At the r2SCAN meta-GGA level, Ge4S2SeTe (space group Pm) (remark: doubtful: it includes the strain energy of another functional's geometry) shows an E_f of -0.15 eV/atom.
At the r2SCAN meta-GGA level, Ga2AlSbAs2 (space group Imm2) shows a theoretical band gap of 0.84 eV.
According to DFT (PBE), Ba2ZnBi2 (space group Ibam) has a longest center-to-vertex distance in the Zn coordination polyhedron of 2.893 angstrom.
At the DFT-LDA level, an atomically thin sheet of W2Mo2STe7 (+1.5% biaxial strain in its plane) shows a mean density of states in a window of roughly ±0.2 eV centred on EF of 0.311 states/eV per atom.
According to DFT (PBEsol), NaTlIn2C2 (space group P-6m2) has a mean atomic volume of 19.8 A^3/atom.
At the DFT (PBE) level, TaNbSe3 (space group P21/m) shows a mean atomic volume of 20.5 A^3/atom.
According to PET-OMat-S (machine-learned potential), Ta2NbMoP4 (space group P3m1) has an E_f of -0.86 eV/atom.
According to DFT (PBEsol), Au3Bi2PS6 (space group P-3m1) has a theoretical band gap of 0.00 eV.
According to PET-OMat-S (machine-learned potential), CoCaCr4O8 (space group F-43m) (remark: not the ground state) has a polycrystalline longitudinal sound velocity of 7.177 km s⁻¹, a shear sound speed (polycrystalline) of 3.516 km s⁻¹ and a θD from the mean sound velocity of 519.2 K.
According to DFT (PBE), Ta3SbO10 (space group Pm) has an average nearest-neighbor distance at the 6-coordinate Sb site of 2.002 angstrom.
According to DFT (PBE), Mn3Fe2Ni5 (space group P4/mmm) (+1.5% biaxial strain in the (001) plane) has a mean density of states in a window of roughly ±0.2 eV centred on EF of 0.862 states/eV per atom, a spin polarisation near the Fermi level of -58.65 %, a highest spin moment of any atom of 3.501 μB, an E_strained − E_unstrained of 2.852 meV/atom and an average in-plane stress (tensile positive) of 2.947 GPa.
At the DFT (PBEsol) level, Ba2OsAlS6 (space group Fm-3m) shows a bulk modulus B0 of 84 GPa.